DFT results

[SiO2(OH)2]²⁻ + C6H6O ⇌ [SiO2(C6H5O)(OH)]²⁻ + H2O in water, ligand, in any protonation state: phenolate | DLPNO-CCSD(T)/CBS//B3LYP-D4 plus ωB97M-V/SMD solvation with no outer waters (remark: not checked against measurements, and ωB97M-V/SMD's mean absolute error on binding constants is 8.1 log units) | log10 of the equilibrium constant at 25 °C -1.0
SiO2 (amorphous, surface OH: 4.1 nm⁻²), band of the bend of CH bonded to two C and Hf (mixed with the C-C stretch of CH bonded to two C and Hf; the 3rd highest in wavenumber of 5 such; 2 modes per cell) at the reacting site before the step O-H* + O-Hf(C5H5)(NMe2)2* → (O)2Hf(C5H5)(NMe2)* + HNMe2 (earlier: HfCp(NMe2)3 binds at O-H and loses NMe2 as HNMe2), 1.5 nm² surface cell | PBEsol (remark: not checked against measurements; one small patch, and a learned potential made the glass; rough, from few k-points) | infrared intensity (per cell, summed over both in-plane directions) 27 km/mol
trigonal LaAl2Ge2 (space group P-3m1), r2SCAN-optimized geometry | r2SCAN + spin-orbit coupling + Boltzmann transport with a constant mean free path (remark: not checked against measurements) | transverse orbital magnetoresistance Δρ/ρ (averaged over three axes, with field times mean free path at 100 T nm) 0.82 % | transverse orbital magnetoresistance Δρ/ρ (averaged over three axes, with field times mean free path at 1000 T nm) 36 % | longitudinal orbital magnetoresistance Δρ/ρ (averaged over three axes, with field times mean free path at 100 T nm) 0.58 % | longitudinal orbital magnetoresistance Δρ/ρ (averaged over three axes, with field times mean free path at 1000 T nm) 29 %
CoCl2(10-14), reaction Co(NMe3)* + 2 Cl* → Co vacancy + CoCl2(NMe3)(g) at a top Co atom (originally bonded to 5 Cl), 1.49 nm² cell | ωB97M-V//r2SCAN+rVV10 (remark: not checked against measurements) | desorption energy of the etch product 3.00 eV
the first intermediate in the aqueous cleavage of the Si-O bond of Si(OSiH3)3-OH (a cluster model of SiO2) by NH2OH (by its O), 3 further explicit waters, etchant at 1 mol/L, associative path; at this point: adduct | ωB97M-V/SMD//B3LYP-D4 | Si-O Wiberg bond order (bond to the leaving group) 0.71 | intrinsic atomic orbital charge on the central Si 1.85 e | intrinsic atomic orbital charge on the leaving O -0.90 e
short-circuited metal-insulator-metal stack (metal: Pt(111), insulator: wurtzite Al0.67Sc0.33N(0001)), sharp-interface monodomain model, 6 cation planes, ordered supercell with zigzag minority-cation chains, Pt (fcc, Fm-3m) strained to the film's in-plane cell | TASK on r2SCAN+rVV10 geometries (remark: the same calculation in HSE06 missed its lab check; the film is so thin that its interfaces distort its middle) | electron barrier (interface that the polarization points away from) 2.48 eV | electron barrier (interface that the polarization points toward) 2.70 eV | hole barrier (interface that the polarization points away from) 1.52 eV | hole barrier (interface that the polarization points toward) 1.30 eV
α-quartz GeO2 (space group P3121), vacancy of O next to a vacancy of O, in its lowest form at each charge | HSE06 (remark: the supercell may bias an open shell's anisotropy; not checked against measurements) | change in formation energy at a hydrostatic volume change of -1.5% (charge -1, Fermi level at the valence band top) -21 meV | change in formation energy at a hydrostatic volume change of +1.5% (charge -1, Fermi level at the valence band top) 16 meV | change in formation energy at -2% biaxial strain in the (001) plane (charge -1, Fermi level at the valence band top) -28 meV | change in formation energy at +2% biaxial strain in the (001) plane (charge -1, Fermi level at the valence band top) -15 meV | change in formation energy at -1% strain under uniaxial stress along [100] in the most favourable orientation (charge -1, Fermi level at the valence band top) -2 meV | change in formation energy at +1% strain under uniaxial stress along [100] in the most favourable orientation (charge -1, Fermi level at the valence band top) -4 meV
gas-phase ion-pair dissociation e⁻ + BiOF → BiF⁺ + O⁻ + e⁻ | CCSD(T)//ωB97X-D3(BJ) (remark: not checked against measurements) | thermochemical threshold energy at 0 K 10.65 eV